[r2SCAN+rVV10] Rb2KTlCl4 in P2/m: distance to the next valence band = 0.99 eV
[r²SCAN] Zr3SiO in Cmcm: unscreened plasma energy of free electrons = 3.03 eV, least unscreened plasma energy over polarisations = 1.94 eV, lowest plasmon = 16.96 eV, sunlight absorbed by an opaque piece = 45 %, daylight through a 10 nm film = 25 %, width of hyperbolic range = 0.00 eV
[HSE] Rb2TeO3 in C2/m: calculated least direct gap = 4.93 eV, calculated band gap with spin-orbit coupling = 4.77 eV, calculated least direct gap with spin-orbit coupling = 4.92 eV
[r²SCAN] Ti8Ge2Sb in C2/m: mean Bader charge (Ti) = 0.66 e, mean Bader charge (Ge) = -1.80 e, mean Bader charge (Sb) = -1.67 e